Compound	Symmetry	Case	Functional	Effective mass of electrons [m₀]
ordered Al0.625In0.125Ga0.25Sb0.25As0.75	No. 6	+2% uniaxial strain along [010], other dimensions held	PBE	0.06